DFT results

At the r²SCAN+rVV10 level, Nb_4/ML-MoTe$_{2}$ (ML = monolayer) (no reaction with the surface) (remark: this method missed its lab check) shows an energy of the heaped or upright form relative to the flat-lying form of -0.50 eV. At the r²SCAN+rVV10 level, Ir(111)-supported Sn6 cluster (no reaction with the surface) (remark: this method missed its lab check; a larger cell may hold a lower, longer shape) shows an energy of the heaped or upright form relative to the flat-lying form of 2.07 eV. According to RPBE, Bi_2 cluster on Ru(0001) fully covered with H occupying the fcc hollow sites (no reaction with the surface) (remark: the same calculation in r2SCAN+rVV10 missed its lab check) has an energy of the heaped or upright form relative to the flat-lying form of 1.91 eV. According to DFT (PBEsol), Cu(100)-supported Zn4 cluster (no reaction with the surface) (remark: the same calculation in r2SCAN+rVV10 missed its lab check; a larger cell may hold a lower, longer shape) has an energy of the heaped or upright form relative to the flat-lying form of 1.13 eV. According to DFT (PBEsol), a 3-atom Zn cluster on bare rutile TiO2(110) (unreacted with the surface) (remark: the same calculation in r2SCAN+rVV10 missed its lab check; depends on the slab's thickness; the flat form isn't level) has an energy of the heaped or upright form relative to the flat-lying form of 1.41 eV. At the r²SCAN+rVV10 level, a 2-atom Re nanocluster on the clean (10$\bar{1}$0) face of wurtzite-type ZnO (no reaction with the surface) (remark: this method missed its lab check; rests on an intact structure that is metastable against reacting with the surface) shows an energy of the heaped or upright form relative to the flat-lying form of 0.84 eV. At the r²SCAN+rVV10 level, a 6-atom Re cluster on β-Si3N4(10-10) with 4.5 NH2 and 4.5 NH per nm² (unreacted with the surface) (remark: this method missed its lab check; may include a change of the surface itself) shows an energy of the heaped or upright form relative to the flat-lying form of -4.81 eV. At the rev-vdW-DF2 level, Sn_6/4H-SiC(0001) with each topmost Si atom capped by one H (no reaction with the surface) (remark: the same calculation in r2SCAN+rVV10 missed its lab check) shows an energy of the heaped or upright form relative to the flat-lying form of -1.57 eV. According to HSE06+D3(BJ)//r²SCAN+rVV10, a 2-atom Zn cluster on Si(100)-(2×1), with one H on each dimer atom (unreacted with the surface) (remark: the same calculation in r2SCAN+rVV10 missed its lab check) has an energy of the heaped or upright form relative to the flat-lying form of 0.09 eV. According to RPBE, Re_3 on clean RuAl(110) (no reaction with the surface) (remark: the same calculation in r2SCAN+rVV10 missed its lab check) has an energy of the heaped or upright form relative to the flat-lying form of 1.06 eV. At the r²SCAN+rVV10 level, an adsorbed 6-atom W cluster on hydroxylated monoclinic-phase HfO$_{2}$($\bar{1}$11) carrying 2.3 terminal and 2.3 bridging OH per nm² (no reaction with the surface) (remark: this method missed its lab check; rests on an intact structure that is metastable against reacting with the surface; a lower structure may have been missed; the flat form isn't level) shows an energy of the heaped or upright form relative to the flat-lying form of -2.90 eV. At the RPBE level, In_6 on clean TaC(100) (no reaction with the surface) (remark: the same calculation in r2SCAN+rVV10 missed its lab check; a larger cell may hold a lower, longer shape) shows an energy of the heaped or upright form relative to the flat-lying form of 0.26 eV. At the r²SCAN+rVV10 level, Cu 4-atom cluster supported on TiN(111) with a complete NH layer occupying the next layer of N sites (no reaction with the surface) (remark: this method missed its lab check; rests on an intact structure that is metastable against reacting with the surface; an idealized termination) shows an energy of the heaped or upright form relative to the flat-lying form of -1.43 eV.